Simulation summary

1. ScTaGe4 (space group F222), (110) surface, 4.5 Å film: DFT (LDA) DOS within ~0.2 eV of EF 0.494 states/eV per atom
2. TiAl intermetallic (space group Pmmm): AM05 DOS within ~0.2 eV of EF 0.947 states/eV per atom